First-principles data

| formula | symmetry | method | hole conductivity effective mass (directional harmonic mean) [m_e] | elastic stiffness coefficient c11 [GPa] | elastic stiffness coefficient c12 [GPa] | elastic stiffness coefficient c13 [GPa] | elastic stiffness coefficient c33 [GPa] |
|---|---|---|---|---|---|---|---|
| FrTl2NbS4 | I-42m, #121 | PBEsol | 0.640 | 59.05 | 9.20 | 5.51 | 34.05 |